Simulation summary

At the DFT-r2SCAN level, Zr4AlN2 (P63/mmc, No. 194) shows a mean atomic volume of 16.4 Å³ per atom.